Simulation summary

ZrO2 [P42/nmc], (100) surface, 9.0 Å film; PBEsol; surface energy γ 1.5 J/m^2; vs experimental value: ZrO2 (tetragonal, P42/nmc): mean surface energy = 0.9 J/m² (nanostructure, surface enthalpy, nanocrystalline samples, area from XRD crystallite size, oxide melt solution calorimetry)
VPtNi(010) [Imm2], thickness t = 3.7 Å; PBE; avg. NN distance rNN 2.426 Å; film thickness measured between the outermost atomic centers 1.858 Å; shortest interatomic distance 2.373 Å